DFT results

TASK gives O_i near the a-Al2O3/a-InGaZn4O7 interface (0.3 Å into the amorphous Al2O3 from interface 2, bonded to 1 Al + 1 O at charge 0, bonded to 2 Al + 1 Ga at charge -2) (remark: one site in one model; shallow levels aren't counted) a stable charge state at the a-InGaZn4O7 VBM of 0.00 e and a defect charge state with the Fermi level at the conduction band edge of amorphous InGaZn4O7 of -2 e.

HISS predicts that O vacancy decorated with 2 H atoms near the amorphous HfO2/amorphous InGaZn4O7 interface (a-InGaZn4O7 side of interface 1, d = 0.6 Å) (remark: one site in one model; shallow levels aren't counted; the passivant doesn't stay bonded at the defect; a nearby site is lower; a lower state of another sort isn't counted) has a stable charge state at the a-InGaZn4O7 VBM of 4 e and a defect charge state with the Fermi level at the conduction band edge of amorphous InGaZn4O7 of 2 e.